Formula  Space group  System  Functional  Mean distance to the nearest neighbour [Å]  Distance between the film's outermost nuclei [Å]  Shortest distance between two atoms [Å]
IrCuAl2  P4/mmm  (110) surface, 8.4 Å film  DFT-PBEsol  2.528  6.594  2.485